Calculated properties

bare W(110) slab, reaction AlMe2(OiPr) → AlC4H10O* + CH3* (AlMe2(OiPr) = isopropoxodimethylaluminium) at a full inhibitor layer of aniline (bound by aniline → C6H6N* + ½ H2; 2.7 per nm²), lateral cell area: 1.48 nm² by r2SCAN+rVV10 (remark: an unconfirmed saddle; the inhibitors move aside, over an unknown barrier) -> r‡(Al–C) for the reacting atoms 2.15 angstrom, r‡(Al–W) for the reacting atoms 3.15 angstrom, r‡(C–W) for the reacting atoms 2.91 angstrom